crystal & space group & method & ΔE_f [eV/atom] \\
\hline
BaZn & P4/mmm, No. 123 & BEEF-vdW & -0.26 \\
CaLaAu2 & Fm-3m, No. 225 & HSE06 & -0.80 \\